Calculated properties

Pt3Si (space group C2/m), Mn substituting for Si, 1 in 8 by SevenNet-l3i5 (machine-learned potential) -> substitution energy 1.13 eV
(11-20) Cu2 Mg1 Se2 surface (space group R-3m), 3.9 Å thick layer by HSE06 -> electron affinity 3.23 eV
Pt3Pd7 (space group C2/m) by r²SCAN+SOC -> density of states within about 0.2 eV of the Fermi level 1.633 states/eV per atom
Co1 Ga1 Mn1 Pt1 (space group F-43m) by HSE06 -> density of states within about 0.2 eV of the Fermi level 0.244 states/eV per atom, spin polarisation near the Fermi level 8.11 %, largest spin moment on one atom 3.930 μB
In1 S6 Sb3 (space group Cmc21) by rVV10 (remark: doubtful) -> hole mass (harmonic mean over directions) 1.086 m_e
PbO2, (110) film, about 9 Å thick by r2SCAN -> electron affinity 6.47 eV
Cd3 Mg3 S4 Te2 (space group Cm), neutral point defect Mg_i, 36-atom supercell by BLYP -> net spin moment of the cell 0.000 μB, largest spin moment on one atom 0.000 μB
Ca4 O5 Sn1 (space group I4) by r2SCAN -> computed band gap 2.23 eV
(100) Al1 Ba1 Ga1 Te4 surface (space group P4/nbm), 8.4 Å thick layer by BEEF-vdW -> ionization energy 5.74 eV
BZO (space group R-3) by HSE06 -> mean electron effective mass 0.50 m_e
(110) Al1 Ga1 In1 P3 surface (space group Cmc21), 11.6 Å thick layer by HISS (remark: doubtful: it includes the strain energy of another functional's geometry) -> surface energy 0.81 J/m2
Al5 As1 P2 Sb2 (space group Cm), neutral point defect P_Al (next to 1 P and 3 Sb), 30-atom supercell by PBEsol (remark: doubtful) -> net spin moment of the cell 0.118 μB, largest spin moment on one atom 0.018 μB
HfTi11N16 (space group Pm) by evGW@r²SCAN -> computed band gap 1.04 eV
Ni4 Pt1 Zr1 (space group F-43m), neutral point defect Ni_Pt, 24-atom supercell by LDA -> density of states within about 0.4 eV of the Fermi level 1.248 states/eV per atom
CaRuZn (space group C2/m), Zr substituting for Ca, 1 in 12 by r2SCAN -> lattice constant a 9.239 Å, lattice constant b 5.400 Å, lattice constant c 5.166 Å, mean distance from the doped site to its 16 nearest neighbours 3.118 Å, change in volume per atom -0.905 %
Al1 Au2 Hg1 Sc4 (space group C2/m) by HSE06 -> computed band gap 0.00 eV
MgRh2Al (space group P4/mmm), Cd substituting for Mg, 1 in 8 by optB88-vdW (remark: doubtful: it includes the strain energy of another functional's geometry) -> substitution energy 0.83 eV
V2P (space group Pnma) by WC -> density of states within about 0.4 eV of the Fermi level 0.829 states/eV per atom
rutile titania, point defect Rh_Ti, site fraction 1/16 by optB88-vdW -> net spin moment of the cell 1 μB, largest spin moment on one atom 0.503 μB
C4 Hf1 Mo1 Nb2 (space group C2/m) by PBEsol -> formation energy -0.56 eV/atom
Ba5 Bi1 Ge2 (space group Fmmm), point defect As_Ge, site fraction 1/8 by PBEsol (remark: doubtful: it relaxed to a cell whose proportions differ from the given one's by over 8%) -> density of states within about 0.4 eV of the Fermi level 0.514 states/eV per atom
Cs1 H5 K4 (space group C2/m) by WC -> mean electron effective mass 0.50 m_e
Y7Co2Te2 (space group Imm2) by LDA -> density of states within about 0.4 eV of the Fermi level 0.937 states/eV per atom
Pt1 Ta1 Te5 (space group Cmcm), neutral point defect Te_Pt, 42-atom supercell, referenced to the pure elements by SOGGA (remark: doubtful: it includes the strain energy of another functional's geometry) -> formation energy 1.97 eV